Task: estimate the rev-vdW-DF2 result for solid Cu4(C9H18N3)2(hmds)2 (C9H18N3 has SMILES CCN(CC)C(=[N-])N1CCCC1) (molecular crystal, space group P-1, 1 formula unit per primitive cell).
Answer: average Cu–N bond length 1.874 Å, mean bridged Cu-Cu distance 2.702 Å, minimum intermolecular H–H distance 2.16 Å, shortest non-bonded C...H distance between molecules 2.90 Å and minimum intermolecular C–C distance 3.65 Å

Q: What does rev-vdW-DF2 give for solid Cu2(C10H21N2O)2 (C10H21N2O has SMILES CC(C)N=C([N-]C(C)C)OC(C)C) (ordered representation of a disordered molecular crystal, in space group P21/c, primitive cell containing 4 formula units)?
A: The average Cu–N bond length is 1.872 Å, the mean bridged Cu-Cu distance is 2.447 Å, the minimum intermolecular H–H distance is 2.24 Å, the shortest non-bonded N...H distance between molecules is 2.79 Å, the shortest non-bonded C...H distance between molecules is 2.91 Å and the shortest non-bonded Cu...C distance between molecules is 3.46 Å.